Computed values

- 3C-SiC [F-43m], Cd on C's site, charge +4, no free-carrier scattering, 1e20 defects/cm³: HSE06 (partly with r2SCAN force constants) + T-matrix and Boltzmann transport (remark: the same calculation in r2SCAN missed its lab check on dopants that give free carriers; the defect's scattering is probably a little low; from a small supercell, whose images affect the defect strongly; rough, as an atom is too loosely held to be harmonic) 300 K lattice thermal conductivity with phonon MFPs boundary-limited to 20 nm 28.4 W/m-K, 300 K lattice thermal conductivity with phonon MFPs boundary-limited to 100 nm 61.9 W/m-K, 300 K lattice thermal conductivity with phonon MFPs boundary-limited to 1000 nm 113 W/m-K